Formula; Space group; Case; Theory; Remark; Net spin on the atom (in its Voronoi cell) [electrons]
o-hafnium dioxide; Pca21, #29; hafnium-site silicon adjacent to hafnium-site silicon (Si_Hf–Si_Hf), charge -1, spin 1/2, about C1 symmetry, nucleus: Si with 3 O at 1.65 to 1.69 Å, part of the defect and with the most spin; r2SCAN on HSE06 geometries; "this charge is never the stable one; the electron may be partly the host's own"; 0.614
3C-carborundum; -; antisite carbon on the silicon sublattice adjacent to carbon-site oxygen (C_Si–O_C), 3C polytype, charge +1, spin 1/2, about C3v symmetry, nucleus: Si with 4 C at 1.87 to 1.94 Å, 3.05 Å from the atom with the most spin, mean of 6 alike; PBEsol on HSE06 geometries; -; 0.018